HfSnS4 (space group P3m1), Lu substituting for Hf (site 1 of 2), 1 in 6 | r²SCAN+rVV10 (remark: doubtful) | substitution energy E_sub 0.60 eV